Simulation summary

| Formula | Space group | Case | Functional | Remark | Result |
|---|---|---|---|---|---|
| Ca$_2$Cu$_4$SiGeS$_8$ | Amm2, No. 38 | - | LDA | doubtful | average electron effective mass 0.31 m₀ |
| Hf2Cu2GaSiAs2 | P-4m2 | - | HSE | - | electronic DOS in a window of about ±0.2 eV centered on the Fermi energy 0.175 states/eV per atom |
| Zn$_3$Cd$_2$Se$_5$ | I$\bar{4}$m2, No. 119 | +3.6% biaxial strain parallel to (001) | HSE | - | calculated band gap 1.7 eV |
| Zn$_3$HgBeSe$_5$ | C2, No. 5 | C2 chemical order, 50% hetero-pairs | HSE12 | doubtful: it includes the strain energy of another functional's geometry | E − E(Imm2 order, 40% unlike pairs) -0.281 meV atom⁻¹ |
| Al$_4$NSb$_3$ | Cm, No. 8 | - | r²SCAN | - | density 4.026 g/cm3; nearest-neighbor distance averaged over all atoms 2.343 Å; cell parameter a 7.738 Å; unit cell dimension b 3.885 Å; unit cell dimension c 13.91 Å; β (conventional cell) 106.1 degrees |
| ScZr3Cu4 | I4/mmm | I4/mmm order with 50% unlike pairs | r²SCAN | - | calculated band gap 0.0 eV |
| LiInTe2 | I-42d | on the lattice of LiGaTe2 | GGA-PBEsol | doubtful | average electron effective mass 0.42 m₀ |
| GaNi$_2$Ba | P6$_3$/mmc, No. 194 | - | r²SCAN | - | density 6.467 g/cm3; nearest-neighbor distance averaged over all atoms 2.573 Å; cell parameter a 4.185 Å; unit cell dimension c 10.98 Å; ⟨d⟩ from the Ba site to its 14 NNs 3.483 Å |
| BeCu2ZrS4 | P1 | - | GGA-PBEsol | - | m$_h$* (harmonic average over directions) 0.468 m₀; ΔE vs. I$\bar{4}$2m order -32.17 meV atom⁻¹ |
| GeBiSbTe4 | - | sheet, in-plane ε_xx = ε_yy = +2.4% | LDA | doubtful: the gap is so narrow that the bands may be crossed or inverted | calculated band gap 0.1 eV |
| W$_2$Cr$_5$ | I4/mmm, No. 139 | - | GGA-PBEsol | - | electronic DOS in a window of about ±0.2 eV centered on the Fermi energy 0.703 states/eV per atom |
| SnPbMg$_2$Se$_4$ | P2/m, No. 10 | - | r²SCAN | doubtful | average electron effective mass 0.36 m₀ |